Simulation summary

crystal, symmetry, system, functional, remark, result
Co, P63/mmc, "open [1-100] step on the (0001) surface, vicinal (11-26), 3.7 Å terraces, step height 1 ML, no reconstruction, avg. of 2 alternating steps", r2SCAN+rVV10 on rescaled PBEsol geometries, this method missed its lab check, energy to form one repeat length of step edge 821 meV; step energy per unit length 192.3 meV/Å
RuAl, Pm-3m, "[010]-oriented step edge on the aluminum-terminated (100) face, unreconstructed, one layer high, from the vicinal (401) surface with terraces 11.9 Å wide, second lowest-energy edge termination in PBEsol at midway chemical potentials, whose least coordinated atom is Al with 8 neighbours, with 0.5 fewer Al atoms per period than the crystal and its terraces would have", r2SCAN+rVV10 on rescaled PBEsol geometries, this method missed its lab check, formation energy per step period at the center of the chemical potential range bounded by the pure elements 1202 meV; step line energy at the midpoint of the chemical potential range bounded by the pure elements 403.2 meV/Å; formation energy per step period at the chemical potential of elemental ruthenium 852 meV; formation energy per step period at the chemical potential of elemental aluminum 1552 meV
Cu, Fm-3m, "ledge along [1-10] on the (110)-oriented surface, vicinal model: unreconstructed (3 3 -1), single-height steps, terrace width = 5.3 Å", DFT (PBEsol), the same calculation in r2SCAN+rVV10 missed its lab check, energy to form one repeat length of step edge 13 meV; step energy per unit length 5.0 meV/Å
MoSi2, -, "ledge along [1-10] on the (110)-oriented surface, C11b structure, unreconstructed, one layer high, from the vicinal (2 2 -1) surface with terraces 15.6 Å wide, lowest-energy edge termination in PBEsol at midway chemical potentials, whose least coordinated atom is Si with 5 neighbours, with 1 more Si atom per period than the crystal and its terraces would have", DFT (PBEsol), the same calculation in r2SCAN+rVV10 missed its lab check, formation energy per step period at the center of the chemical potential range bounded by the pure elements 167 meV; step line energy at the midpoint of the chemical potential range bounded by the pure elements 36.9 meV/Å; formation energy per step period at the chemical potential of elemental molybdenum 619 meV; formation energy per step period at the chemical potential of elemental silicon -286 meV
TiN, Fm-3m, "close-packed step with a square microfacet (A-step) on the N termination of the (111) surface, stepped (335) surface, 9.5 Å terraces separated by unreconstructed monolayer-high steps, edge termination favored by PBEsol at the middle of the chemical potential range, least coordinated site N with 3 neighbors, 0.33 N atoms per period short of the bulk-plus-terrace count", RPBE on rescaled PBEsol geometries, "the same calculation in r2SCAN+rVV10 missed its lab check; a single point with large forces left, so relaxing it would change the energy; the unreconstructed terrace may be unstable against steps", formation energy per step period at the center of the chemical potential range bounded by the pure elements -801 meV; step line energy at the midpoint of the chemical potential range bounded by the pure elements -264.7 meV/Å; formation energy per step period at the chemical potential of elemental titanium -1313 meV; formation energy per step period at the chemical potential of elemental nitrogen -290 meV
Ti, P63/mmc, "alternating A- and B-type close-packed steps on the (0001) surface, vicinal (01-16), 7.5 Å terraces, step height 1 ML, no reconstruction, avg. of 2 alternating steps", LDA on rescaled PBEsol geometries, the same calculation in r2SCAN+rVV10 missed its lab check, energy to form one repeat length of step edge 265 meV; step energy per unit length 92.4 meV/Å
NiSi2, -, "densely packed step exposing a triangular microfacet (step B) on the (111) facet, fluorite structure, unreconstructed, terrace ending in a whole Si-Ni-Si layer, one layer high, from the vicinal (331) surface with terraces 7.7 Å wide, third lowest-energy edge termination in PBEsol at midway chemical potentials, whose least coordinated atom is Si with 4 neighbours, with 1 more Si atom per period than the crystal and its terraces would have", r2SCAN+rVV10 on rescaled PBEsol geometries, this method missed its lab check, formation energy per step period at the center of the chemical potential range bounded by the pure elements 1009 meV; step line energy at the midpoint of the chemical potential range bounded by the pure elements 265.5 meV/Å; formation energy per step period at the chemical potential of elemental nickel 1281 meV; formation energy per step period at the chemical potential of elemental silicon 738 meV
NiAl, Pm-3m, "step along [1-10] on the (110) surface, unreconstructed, one layer high, from the vicinal (2 2 -1) surface with terraces 5.7 Å wide, second lowest-energy edge termination in PBEsol at midway chemical potentials, whose least coordinated atom is Ni with 7 neighbours, with 0.5 fewer Al atoms per period than the crystal and its terraces would have", DFT (PBEsol), the same calculation in r2SCAN+rVV10 missed its lab check, formation energy per step period at the center of the chemical potential range bounded by the pure elements 937 meV; step line energy at the midpoint of the chemical potential range bounded by the pure elements 231.4 meV/Å; formation energy per step period at the chemical potential of elemental nickel 597 meV; formation energy per step period at the chemical potential of elemental aluminum 1276 meV
Al3Sc, -, "densely packed step exposing a triangular microfacet (step B) on the (111) facet, L12 structure, unreconstructed, one layer high, from the vicinal (221) surface with terraces 8.3 Å wide, second lowest-energy edge termination in PBEsol at midway chemical potentials, whose least coordinated atom is Al with 7 neighbours, with 0.33 fewer Sc atoms per period than the crystal and its terraces would have", r2SCAN+rVV10 on rescaled PBEsol geometries, this method missed its lab check, formation energy per step period at the center of the chemical potential range bounded by the pure elements 646 meV; step line energy at the midpoint of the chemical potential range bounded by the pure elements 112.0 meV/Å; formation energy per step period at the chemical potential of elemental aluminum 321 meV; formation energy per step period at the chemical potential of elemental scandium 972 meV
CoSi2, -, "densely packed, square-faceted A step on the (111) facet, CaF2 structure, single-trilayer step on unreconstructed (112) vicinal, complete Si/Co/Si terraces of width 8.7 Å, minimum-energy PBEsol edge termination at the center of the chemical potential window, 5-coordinate Si as its least coordinated site, 1 additional Si per edge repeat compared with bulk plus terraces", r2SCAN+rVV10 on rescaled PBEsol geometries, this method missed its lab check, formation energy per step period at the center of the chemical potential range bounded by the pure elements 852 meV; step line energy at the midpoint of the chemical potential range bounded by the pure elements 227.1 meV/Å; formation energy per step period at the chemical potential of elemental cobalt 1177 meV; formation energy per step period at the chemical potential of elemental silicon 528 meV
Mo, Im-3m, "ledge along [001] on the (110)-oriented surface, vicinal model: unreconstructed (310), single-height steps, terrace width = 4.4 Å", r2SCAN+rVV10 on rescaled PBEsol geometries, this method missed its lab check, energy to form one repeat length of step edge 689 meV; step energy per unit length 218.8 meV/Å
Al, Fm-3m, "A step (close-packed, with a square microfacet) on the (111) surface, unreconstructed, one layer high, from the vicinal (557) surface with terraces 13.9 Å wide", LDA on rescaled PBEsol geometries, the same calculation in r2SCAN+rVV10 missed its lab check, energy to form one repeat length of step edge 245 meV; step energy per unit length 86.8 meV/Å
Rh, Fm-3m, "A step (close-packed, with a square microfacet) on the (111) surface, unreconstructed, one layer high, from the vicinal (557) surface with terraces 13.1 Å wide", r2SCAN+rVV10 on rescaled PBEsol geometries, "this method missed its lab check; run without spin, though a magnetic state lies lower", energy to form one repeat length of step edge 564 meV; step energy per unit length 210.3 meV/Å
WSi2, -, "ledge along [1-10] on the (110)-oriented surface, C11b structure, unreconstructed, one layer high, from the vicinal (1 1 -1) surface with terraces 7.8 Å wide, second lowest-energy edge termination in PBEsol at midway chemical potentials, whose least coordinated atom is Si with 5 neighbours, stoichiometric", r2SCAN+rVV10 on rescaled PBEsol geometries, this method missed its lab check; the unreconstructed terrace may be unstable against steps, energy to form one repeat length of step edge 509 meV; step energy per unit length 112.1 meV/Å
Ru, P63/mmc, "[-12-10]-oriented step edge, as found on vicinal surfaces inclined toward (0001), on the (10-11) face, (10-12) vicinal slab, no reconstruction, step height 1 layer, terrace width 6.0 Å, short first interlayer spacing on the terrace, second-lowest-energy step-edge termination (PBEsol), minimum coordination number 7 at Ru", r2SCAN+rVV10 on rescaled PBEsol geometries, "this method missed its lab check; run without spin, though a magnetic state lies lower; depends on the convention for the terraces' area, here their perpendicular projection", energy to form one repeat length of step edge 470 meV; step energy per unit length 174.2 meV/Å
Ta, Im-3m, "ledge along [1-10] on the (110)-oriented surface, vicinal model: unreconstructed (7 7 -2), single-height steps, terrace width = 11.5 Å", r2SCAN+rVV10 on rescaled PBEsol geometries, this method missed its lab check, energy to form one repeat length of step edge 961 meV; step energy per unit length 205.8 meV/Å
Ir, Fm-3m, "ledge along [011] on the (100)-oriented surface, vicinal model: unreconstructed (7 -1 1), single-height steps, terrace width = 9.5 Å", r2SCAN+rVV10 on rescaled PBEsol geometries, this method missed its lab check, energy to form one repeat length of step edge 197 meV; step energy per unit length 72.5 meV/Å
W, Im-3m, "ledge along [1-10] on the (110)-oriented surface, vicinal model: unreconstructed (7 7 -2), single-height steps, terrace width = 11.1 Å", r2SCAN+rVV10 on rescaled PBEsol geometries, this method missed its lab check, energy to form one repeat length of step edge 1100 meV; step energy per unit length 245.5 meV/Å